## TaIr2Cu (100) (space group I4/mmm), 4.0 Å film
PBEsol results
computed band gap: 0.00 eV

## Hf2WGa3 (space group R-3m)
HSE06 results
computed band gap: 0.00 eV

## ordered Sn0.5Ge0.5Te (space group Pmc2_1), freestanding sheet, 2 layers
MGGAC results
remark: doubtful: the cells may differ in a second way, such as a distortion that only some of them made, so their differences needn't come from the stated change
computed band gap: 0.73 eV

## TiNb2Mo3 (010) (space group Cmm2), 4.5 Å film
PBEsol results
computed band gap: 0.00 eV

## Ti3Fe (space group C2/m)
vdW-DF results
computed band gap: 0.00 eV

## U2O2Te (space group I4/mmm)
HISS results
remark: doubtful
computed band gap: 0.00 eV

## Pt2NiAl4 (10-10) (space group R-3m), 4.8 Å film
HSE06 results
computed band gap: 0.00 eV

## AgBS2 (space group C2/c)
HSEsol results
computed band gap: 2.46 eV

## Rb4HfTe4 (space group I-42m), (110) surface, 20.9 Å film
HSE06 results
computed band gap: 2.97 eV

## PdBiAs (001) (space group P2_13), 9.5 Å film
r2SCAN results
computed band gap: 0.00 eV

## MgTl2SiTe4 (space group I-42m)
r2SCAN results
computed band gap: 1.01 eV

## MgCN2 (magnesium carbodiimide) (space group F222)
r2SCAN results
computed band gap: 4.22 eV